{"compound": "diamond cubic Si", "space_group": "Fd-3m", "system": "Au on Si's site next to interstitial Cr, charge 0, spin 3/2, about C3v symmetry, nucleus: Si with 3 Si at 2.35 to 2.36 Å, 1 Au at 2.50 Å and 1 Cr at 2.69 Å, 2.69 Å from the atom with the most spin, mean of 3 alike", "method": "HSE06 hybrid DFT", "remark": "may be spin-contaminated; sensitive to the k-mesh", "net spin on the atom (in its Voronoi cell) [electrons]": -0.156, "net s spin on the atom (in its PAW sphere) [electrons]": -0.017, "net p spin on the atom (in its PAW sphere) [electrons]": -0.068, "net d spin on the atom (in its PAW sphere) [electrons]": 0.002}
{"compound": "clean Mo(110) surface", "system": "C atom (bonded to H and 2 C, and to 3 Mo of the surface) of intact adsorbed Ru(EtCp)2, adsorbed at a surface density of 0.89 × 10¹⁴ per cm²", "method": "r2SCAN on r2SCAN+rVV10 geometries", "remark": "partly dissociated, with a bond stretched by over 18%", "Bader charge of C (ground state) [e]": -0.41, "Bader charge of C (with the core hole, counting its charge) [e]": -1.17, "adsorbate's gain of Bader electrons with the core hole (which overstates the charge transfer)": 0.83}
{"compound": "amorphous ZrF4", "system": "reaction Zr* + F* + SiBr4(g) → ZrBr* + SiFBr3(g) at a top Zr atom (originally bonded to 6 F), 1.39 nm² surface cell", "method": "rev-vdW-DF2//r2SCAN+rVV10", "remark": "not checked against measurements; one site of one small amorphous model", "reaction energy of the ligand's uptake [eV]": -0.21}
{"compound": "theta-Al2O3", "space_group": "C2/m", "system": "Mg_{Al}–Hf_{Al} center, charge +1, spin 1/2, on the Al site with 6 O at a mean 1.93 Å and the Al site with 6 O at a mean 1.93 Å, about C1 symmetry, nucleus: Al with 6 O at 1.87 to 1.96 Å, 1.96 Å from the atom with the most spin", "method": "r2SCAN on HSE06 geometries", "remark": "HSE06, which gave the structure, may spread the hole too far; the isotropic part lacks core polarization", "isotropic ²⁷Al hyperfine coupling a [MHz]": -13.3, "axial ²⁷Al hyperfine coupling b (A∥ = a + 2b) [MHz]": 0.62}
{"compound": "Ca-doped wurtzite Zn0.67Mg0.33O with Ca on 8.33% of cation sites", "system": "zero external stress, single Zn28Mg16Ca4O48 SQS cell, concerted ferroelectric switching via layered hexagonal geometry", "method": "DFT-LDA", "remark": "not checked against measurements", "switching barrier [meV per formula unit]": 42.3, "energy of the reversed state relative to the start, with the dopants left in place [meV per formula unit]": 0.1, "spontaneous polarization (half the charge switched along c) [μC/cm²]": 79.7}
{"compound": "reaction Pt(MeCp)* + O* → Pt* + cyclo[C(CH3)(O)CHCHCHCH]* on Pt(111)", "method": "harmonic transition-state theory on RPBE//rev-vdW-DF2", "remark": "the saddle is only one stage's, and another may be higher; the barrier may be too low, as DFT didn't follow the whole path; DFT didn't follow the whole path", "log10 of the forward rate constant in s⁻¹ (200 °C, per site at unit coverages)": -9.5, "log10 of the forward rate constant in s⁻¹ (300 °C, per site at unit coverages)": -6.0, "log10 of the forward rate constant in s⁻¹ (400 °C, per site at unit coverages)": -3.4, "log10 of the backward rate constant in s⁻¹ (300 °C, per site at unit coverages)": 4.1}
{"compound": "amorphous SiO2 with 4.1 OH per nm²", "system": "band of the O-H stretch of OH bonded to Si (one mode per cell) at the reacting site before the step O-H* + O-Hf(OH)3* → (O)2Hf(OH)2* + H2O (earlier: HfCl4 binds at O-H and loses Cl as HCl, then H2O replaces the grafted group's Cl with OH, releasing HCl (three times)), 1.5 nm² cell", "method": "rev-vdW-DF2", "remark": "not checked against measurements; one small patch, and a learned potential made the glass", "infrared intensity (per cell, field normal to the surface) [km/mol]": 18}
{"compound": "O vacancy near the interface of a-Al2O3 on ML WSe2", "system": "5.5 Å from interface 2 in a-Al2O3, coordinated by 3 Al", "method": "HSE06+D3(BJ)", "remark": "one site in one model; a metastable level; this method missed its lab check", "transition level above valence band of monolayer WSe2 (+1/0) [eV]": 0.80, "transition level below conduction band of monolayer WSe2 (+1/0) [eV]": 0.95, "transition level above valence band of amorphous Al2O3 (+1/0) [eV]": 3.11, "transition level below conduction band of amorphous Al2O3 (+1/0) [eV]": 2.33}